At the ωB97M-V//ωB97X-D3(BJ) level, the gas-phase oxidative addition Rh(EtCp) + H2O → RhH(EtCp)(OH) (remark: this method missed its lab check on activation energies) shows a singlet TS enthalpy relative to isolated reactants (T = 298 K) of 32.4 kJ mol⁻¹.
According to PW6B95-D3(BJ)//ωB97X-D3(BJ), the reaction of gaseous SiF4 with Si(CH3)3(N(CH3)2) to give SiF3N(CH3)2 and SiF(CH3)3 (remark: not checked against measurements) has a singlet TS enthalpy relative to isolated reactants (T = 298 K) of 52.7 kJ mol⁻¹.
At the CCSD(T)//ωB97X-D3(BJ) (ωB97X-V for some structures) level, the gas-phase protolysis WH2(O)Cl2 + H2 → WH3(O)Cl + HCl (remark: the same calculation in ωB97M-V missed its lab check on activation energies; its basis overbinds saddles with such heavy atoms, so the barrier is probably too low) shows a singlet TS enthalpy relative to isolated reactants (T = 298 K) of 108.3 kJ mol⁻¹.
At the ωB97M-V//ωB97X-D3(BJ) level, the gas-phase abstraction Sc(acac)3 + CH3 → Sc(CH3C(O)CHC(CH2)O)(acac)2 + CH4 (acac: acetylacetonate) (remark: this method missed its lab check on activation energies) shows an enthalpic barrier at 298 K from infinitely separated reactants along the doublet reaction path of 36.6 kJ mol⁻¹.
At the PBE0-D3(BJ)//ωB97X-D3(BJ) level, gas-phase H2O activation by CoCl2 through oxidative addition to yield CoH(OH)Cl2 (remark: the same calculation in ωB97M-V missed its lab check on activation energies) shows an enthalpic barrier at 298 K from infinitely separated reactants along the doublet reaction path of 259.3 kJ mol⁻¹.
According to PW6B95-D3(BJ)//ωB97X-D3(BJ), vapor-phase GeH2 insertion into a bond of SiCl(CH3)3 producing CH3Si(CH3)2GeH2Cl (remark: the same calculation in ωB97M-V missed its lab check on activation energies) has a singlet TS enthalpy relative to isolated reactants (T = 298 K) of 10.0 kJ mol⁻¹.
At the PW6B95-D3(BJ)//ωB97X-D3(BJ) level, the metathesis reaction BBr3 + SiH2I2 → BBr2I + SiH2BrI in the gas phase (remark: not checked against measurements) shows a singlet TS enthalpy relative to isolated reactants (T = 298 K) of 101.3 kJ mol⁻¹.
According to ωB97M-V//ωB97X-D3(BJ), the metathesis reaction WH3F3 + SiH4 → WH4F2 + SiH3F in the gas phase (remark: not checked against measurements) has a singlet TS enthalpy relative to isolated reactants (T = 298 K) of 32.1 kJ mol⁻¹.